amorphous HfO₂ with a surface OH density of 6.7 nm⁻², C atom (bonded to 3 H and C; one of 3 alike) of intact adsorbed GaEt3, coverage 0.84 × 10¹⁴ cm⁻²
functional: r2SCAN on r2SCAN+rVV10 geometries
remark: one small patch, and a learned potential made the glass
ground-state Bader charge of C: 0.06 e
Bader charge of C with the core hole (hole charge included): -1.08 e
screening electrons gained by the adsorbate with the core hole (Bader count, which overstates charge transfer): 0.07
initial-state ΔBE(C 1s) range across like atoms (max − min): 0.25 eV

dissociation of adsorbed MoO₂Cl₂ into adsorbed MoO₂Cl and Cl on CH₃-precovered Mo(110) (3.6 CH₃ per nm²), lateral cell area: 1.12 nm²
functional: optB88-vdW//rev-vdW-DF2
remark: the same calculation in rev-vdW-DF2 missed its lab check on clean surfaces' barriers
forward activation barrier from the adsorbed reactant: 0.29 eV
transition-state energy referenced to the vapor-phase reactant: -4.25 eV
change in transition-state energy from the clean surface, with both energies relative to the gas: 0.23 eV

silanol-terminated SiO₂ (α-cristobalite, (101) face) with 4.9 single ≡Si–OH sites per nm², C atom (bonded to 2 H, O and C; one of 4 alike) of intact adsorbed Hf(OEt)4, coverage 0.61 × 10¹⁴ cm⁻²
functional: HSE06 ΔSCF on r2SCAN+rVV10 geometries
remark: its lab check passed, but had no case like this; at best metastable, as a reacted form is lower
C 1s XPS binding energy referred to the vacuum level of the surface before adsorption and calibrated to a single measured peak: 291.48 eV

homogeneous gas reaction in which Al(CH₃)₂Cl and SiH₂Cl₂ swap ligands to yield Al(CH₃)Cl₂ and SiH₂ClCH₃
functional: ωB97M-V//ωB97X-D3(BJ)
remark: not checked against measurements
enthalpy barrier at 298 K with respect to the free reactants on the singlet potential energy surface: 70.8 kJ mol⁻¹

InGaZnO₄ (amorphous, quench rate = 3 K/ps), In atom (bonded to 6 O; 3.91 Å from the defect) at an O vacancy holding one H (charge -1; as H on metal; the missing O was bonded to 2 In and 1 Ga; nearest metals Ga at 1.7 Å, In at 1.8 Å, In at 2.2 Å, Ga at 3.3 Å and Zn at 3.5 Å)
functional: LAK on r2SCAN geometries
remark: such values missed their lab check, which had only other elements; a learned potential made the glass; it may ionize in a larger cell; metals trap two of the electrons, and in HSE06 such forms are almost never as stable as charge +1
¹¹⁵In quadrupolar coupling constant C_Q: 100 MHz

Ga₂O₃ in the amorphous state, O atom (bonded to 3 Ga; 2.88 Å from the defect) at interstitial H (charge -1; as H on metal; nearest metals Ga at 1.5 Å, Ga at 3.0 Å, Ga at 3.1 Å, Ga at 3.1 Å and Ga at 3.2 Å)
functional: r²SCAN
remark: such values missed their lab check; a learned potential made the glass; usually not the lowest form at this charge
nuclear quadrupole coupling constant C_Q of ¹⁷O: 6.64 MHz
ηQ: 0.13

gas-phase reaction SiHMe(OEt)2 + H2O → SiMe(OH)(OEt)2 + H2
functional: r2SCAN-D4//PBE0-D3(BJ)
molar enthalpy of reaction, Δ_rH_m, at 298 K: -114.1 kJ mol⁻¹

5-layer stack of MoS2 in AbA BaB AcA CaC AcA stacking, stacking written from the bottom layer up, anion sites capitalized
functional: HSE06 on r2SCAN+rVV10 geometries
remark: not checked against measurements
⟨φ⟩_2 − ⟨φ⟩_1 (layer averages of the electrostatic potential at the atoms, numbered from the lowest layer): 6.7 mV
⟨φ⟩_3 − ⟨φ⟩_2 (layer averages of the electrostatic potential at the atoms, numbered from the lowest layer): -51.1 mV
⟨φ⟩_4 − ⟨φ⟩_3 (layer averages of the electrostatic potential at the atoms, numbered from the lowest layer): -1.3 mV
⟨φ⟩_5 − ⟨φ⟩_4 (layer averages of the electrostatic potential at the atoms, numbered from the lowest layer): -6.5 mV

one Sr atom on a free-standing trigonal-prismatic (1H) MoS₂ monolayer missing one S atom from its upper face
functional: HSE06+rVV10 on r2SCAN+rVV10 geometries
remark: the same calculation in r2SCAN+rVV10 missed its lab check; an electronic state is unsure
penetration transition-state energy vs. free atom: 4.27 eV
energy at the top of the pass-through path measured from the adatom state on the pristine monolayer: 5.91 eV

In-Ga-Zn oxide (amorphous, 3:1:2 metal atomic ratio), O atom (bonded to 1 In and 2 Ga at 1.89 to 2.13 Å), quenched, defect-free, sample ID 2
functional: LAK on r2SCAN geometries
remark: such values missed their lab check; a learned potential made the glass
nuclear quadrupole coupling constant C_Q of ¹⁷O: 4.05 MHz

Ti(N(CH3)2)4 adsorbed on Si-terminated C54-TiSi2(111) precovered with 17.6 Ti per nm², lateral cell area: 1.82 nm²
functional: RPBE//rev-vdW-DF2
remark: the same calculation in rev-vdW-DF2 missed its lab check on clean surfaces; the program warned about an electronic state; it binds differently on the clean surface
change in adsorption energy relative to the clean surface (positive = weaker binding): -1.07 eV

OH-terminated amorphous Al₂O₃ (7.2 OH nm⁻²), bis(tert-butylimido)bis(dimethylamido)molybdenum adsorbed on a full inhibitor layer of acetylacetone (enol) (bound by Hacac + OH* → C5H7O2* + H2O; 3.6 per nm²), less one molecule per cell,, 10 Pa gas pressure, 1.11 nm² cell
functional: transition-state theory on r2SCAN+rVV10
remark: not checked against measurements; crowded by its periodic images; one patch of a glass that a learned potential made; the slab has a lower form; with estimated vibrations
log10 of the equilibrium site occupancy (fraction of sites) by the intact molecule at 250 °C, neglecting reactions: -6.3

CH₃C(CH₂)CH₃ on the Ru/Si-terminated CsCl-type RuSi(110) surface
functional: RPBE//rev-vdW-DF2
remark: the same calculation in rev-vdW-DF2 missed its lab check
adsorption energy E_ads (negative = bound): 0.25 eV
reaction energy of formation from gaseous CH₄ and gaseous H₂: 3.93 eV

the gas-phase dissociative electron attachment e⁻ + HfCl(NH2)3 → Hf(NH2)3 + Cl⁻
functional: B2GP-PLYP-D3(BJ)//ωB97X-D3(BJ)
remark: not checked against measurements
thermochemical threshold at 0 K: 2.03 eV

pair of neutral Mo and Ir atoms in vacuum, lowest state found, head-on (180° c.m. scattering), c.m. energies
functional: scalar-relativistic r2SCAN
remark: not checked against measurements
apsis of the collision at 300 eV: 0.952 Å
apsis of the collision at 1000 eV: 0.723 Å
apsis of the collision at 3000 eV: 0.530 Å

gaseous HfF4, name: hafnium tetrafluoride
functional: binary-encounter-Bethe (BEB) theory on Hartree-Fock orbitals with an ωB97M-V threshold
remark: not checked against measurements; its ionization threshold is unsure; Hartree-Fock's electronic state may differ from DFT's
electron-impact ionisation rate coefficient for Maxwellian electrons at kT = 2 eV: 1.1e-17 m³/s
electron-impact ionisation rate coefficient for Maxwellian electrons at kT = 3 eV: 2.3e-16 m³/s
electron-impact ionisation rate coefficient for Maxwellian electrons at kT = 5 eV: 3e-15 m³/s
electron-impact ionisation rate coefficient for Maxwellian electrons at kT = 10 eV: 2.6e-14 m³/s

clean (0001) surface of ruthenium, reaction Ru(tmm)(CO)3 → C7H5O3Ru* + H* (by C-H scission; Ru(tmm)(CO)3 = tricarbonyl(trimethylenemethane)ruthenium) at a full inhibitor layer of pyridine (bound by pyridine → pyridine*; 2.5 per nm²), 10 Pa gas pressure, 1.57 nm² cell
functional: transition-state theory on optB88-vdW//r2SCAN+rVV10
remark: not checked against measurements; an unconfirmed saddle; the inhibitors move aside, over an unknown barrier; with estimated vibrations
kB T² d ln k/dT for the reaction from the adsorbed state at 250 °C: 1.18 eV
log10(k/s⁻¹) from the adsorbed state at 250 °C: 1.1
log10(k_−1/s⁻¹) for the reverse step at 250 °C: 4.0
log10 of the reaction probability at 250 °C: -10.5

amorphous Ga-Zn-O with Ga:Zn = 1:1, metal with the most spin at an O vacancy (charge +1)
functional: LAK on r2SCAN geometries
remark: not checked against measurements; a learned potential made the glass; the isotropic part lacks core polarization; such forms are almost never the stable ones; some sites may ionize in a larger cell; some sites aren't minima in HSE06
isotropic ⁶⁹Ga hyperfine coupling (mean over 27 sites where that is Ga): 2107 MHz
isotropic ⁶⁹Ga hyperfine coupling (lowest of 27 sites where that is Ga): 794 MHz
isotropic ⁶⁹Ga hyperfine coupling (highest of 27 sites where that is Ga): 4385 MHz
scatter (1σ) of the isotropic ⁶⁹Ga hyperfine coupling (over 27 sites where that is Ga): 937 MHz

BH₃* + Cl* -> BH₂* + HCl* on Rh (111)
functional: r2SCAN+rVV10//rev-vdW-DF2
remark: the same calculation in rev-vdW-DF2 missed its lab check; probably too high; only an estimate, as no saddle converged; the slab's lower magnetic state isn't used
ΔE‡ from the separately adsorbed reactants: 1.77 eV

gas-phase dissociative electron attachment e⁻ + Hacac → acac⁻ + H, parent molecule: acetylacetone (enol), acac: the neutral radical of the acetylacetonato ligand
functional: CCSD(T)//ωB97X-D3(BJ)
remark: not checked against measurements
thermochemical threshold at 0 K: 1.30 eV

Si, substitutional Au dopant adjacent to a substitutional C dopant (Au_Si–C_Si), charge -1, spin 1, about C3v symmetry, nucleus: Si with 4 Si at 2.36 Å, 7.69 Å from the atom with the most spin, mean of 6 alike
functional: r2SCAN on HSE06 geometries
remark: the isotropic part lacks core polarization
²⁹Si a_iso: -4.86 MHz
b(²⁹Si) (A∥ = a + 2b): -0.97 MHz

dissociation of adsorbed Al(C₂H₅)₃ into adsorbed Al(C₂H₅)₂ and C₂H₅ on Al-terminated RuAl(100) with 15.8 preadsorbed O atoms per nm², lateral cell area: 1.07 nm²
functional: optB88-vdW//rev-vdW-DF2
remark: the same calculation in rev-vdW-DF2 missed its lab check on clean surfaces' barriers; the surface itself rearranges; may include a further rebuilding of the surface
transition-state energy referenced to the vapor-phase reactant: -2.16 eV

the aqueous cleavage of the Ge-H bond of GeH(GeH3)2-H (a cluster model of germanium) by HCl, 3 further explicit waters, etchant at 1 mol/L, its parts already together, direct path with no adduct
functional: LC-ωPBE-D3(BJ)/SMD//B3LYP-D4
remark: this method missed its lab check; ωB97M-V's barriers for Ge and SiGe are far above those from measured etch rates
ΔG‡ at 25 °C (maximum rise in G from the reactants or any prior minimum): 119.8 kJ mol⁻¹
log₁₀(k_TST/s⁻¹) per bond (25 °C, [preassociated etchant] = 1 M): -8.2

gaseous BCl2(NMe2)⁺, doublet, cation of: dichloro(dimethylamino)borane
functional: ωB97X-D3(BJ)
q_Hirshfeld(B): 0.24 e
net charge on each Cl atom from Hirshfeld population analysis: 0.07 e
q_Hirshfeld(NMe2): 0.62 e
Hirshfeld atomic spin population of boron: 0.04
per-atom Cl Hirshfeld spin population: 0.03
spin population (Hirshfeld) on N(CH3)2: 0.90

a-Si₃N₄ slab terminated by NH₂ (4.3 nm⁻²) and NH (4.3 nm⁻²), reaction C2F3O2* + H2 → CF3COOH + H* at a full inhibitor layer of CF3COOH (bound by CF3COOH + NH2* → C2O2F3* + NH3; 3.4 per nm²), 10 Pa gas pressure, 1.16 nm² cell
functional: transition-state theory on HSE06-D3(BJ)//r2SCAN+rVV10
remark: r2SCAN+rVV10 missed its lab check on layers' densities and losses; its edge-sharing tetrahedra may be unusually reactive; one patch of a glass that a learned potential made; the loss may only thin the layer; the slab has a lower form
log₁₀ of the net reaction rate per surface site (s⁻¹) at 150 °C, side reactions ignored: -20.6
log₁₀ of the net reaction rate per surface site (s⁻¹) at 250 °C, side reactions ignored: -16.2
log₁₀ of the net reaction rate per surface site (s⁻¹) at 350 °C, side reactions ignored: -13.2
log₁₀ of the net reaction rate per surface site (s⁻¹) at 450 °C, side reactions ignored: -11.1

gas-phase reaction TaCl5 + HF → TaFCl4 + HCl
functional: transition-state theory on ωB97M(2)//PBE0-D3(BJ)
remark: not checked against measurements; the reactants first form a complex; the barrier from the reactants' complex may be much higher
base-10 logarithm of the per-molecule reaction rate in s⁻¹ at 200 °C and p(co-reactant) = 100 Pa: 3.1
base-10 logarithm of the per-molecule reaction rate in s⁻¹ at 300 °C and p(co-reactant) = 100 Pa: 3.1
base-10 logarithm of the per-molecule reaction rate in s⁻¹ at 400 °C and p(co-reactant) = 100 Pa: 3.2

P21/c-phase HfO₂ doped with scandium (6.25% of cations), with oxygen vacancies on 1.56% of oxygen sites for charge compensation and on another 3.12% without compensation, 0 GPa, Hf₃₀Sc₂O₆₁ quasirandom supercell, single configuration
functional: r²SCAN
remark: not checked against measurements
smallest pseudocubic lattice constant: 5.114 Å
second-longest pseudocubic lattice parameter: 5.172 Å
long-axis lattice parameter of the pseudocubic cell: 5.278 Å

pristine cobalt (0001) substrate, C atom (in C6H5S; bonded to 2 C and S, and to Co of the surface) of reacted PhSH (split into C6H5S (on Co) and H (on Co)), coverage 1.19 × 10¹⁴ cm⁻²
functional: PBEsol ΔSCF on r2SCAN+rVV10 geometries
remark: its lab check passed, but had no case like this; other products may be lower
C 1s BE (vs. EF, one-point calibration to experiment): 284.74 eV

monoclinic (P21/c) Hf0.5Zr0.5O2 with Ga on 12.5% of the cation sites and compensating vacancies on 3.12% of the O sites, clamped to the polar phase's (111) plane at +2% biaxial strain, in its own lowest orientation, one quasi-random Hf14Zr14Ga4O62 cell
functional: PBEsol
remark: not checked against measurements
mean strain-clamped static permittivity, electronic plus ionic: 20.3
clamped out-of-plane static dielectric constant, long axis tilted ~55° and 2-fold axis ~55° from the film normal, the normal lying within the obtuse angle: 20.8
mean electronic dielectric constant: 5.16
minimum principal value of the static relative permittivity tensor at fixed strain: 18.1
intermediate principal value of the clamped static dielectric tensor: 21.1
largest principal static dielectric constant at fixed strain: 21.7

the reaction Ta(NH)Br5* → TaBr5* + NH* on N-terminated ε-TaN(10-11)
functional: harmonic transition-state theory on optB88-vdW//rev-vdW-DF2
remark: the same calculation in rev-vdW-DF2 missed its lab check on barriers; only an estimate, as no saddle converged; a reactant or product has no intact minimum; further bonds break past the saddle
log10 kf(200 °C) in s⁻¹: 6.5
log10 kf(300 °C) in s⁻¹: 7.6
log10 kf(400 °C) in s⁻¹: 8.3

TaC in the amorphous state, non-spin-polarized DFT
functional: RPBE on rescaled r2SCAN cells
remark: not checked against measurements; a learned potential made the glass
density (ρ): 12.85 g cm⁻³

a 4-layer stack of InSe in AbbA BccB AbbA BccB stacking, sites lettered from the bottom, anions in capitals
functional: LDA
remark: not checked against measurements; the LDA lacks long-range dispersion
interlayer binding energy per van der Waals gap: 10.20 meV/Å^2